{"compound": "LaLuZrGa₂", "space_group": "I4̄m2, no. 119", "method": "AM05", "density of electronic states g(E) within roughly 0.2 eV on either side of the Fermi level [states/eV per atom]": 1.015}
{"compound": "Sc₃SiTeSe", "space_group": "Imm2, no. 44", "method": "r²SCAN", "volume per atom [Å³ per atom]": 22.2}
{"compound": "Pt₄Se₃S₅", "space_group": "P3m1, no. 156", "method": "r2SCAN+D3(BJ)", "remark": "without LO-TO splitting", "highest optical phonon frequency at Γ [1/cm]": 340}
{"compound": "V₄CN₃", "space_group": "P2/m, no. 10", "method": "MACE-MPA-0 (machine-learned potential)", "volume per atom [Å³ per atom]": 8.7}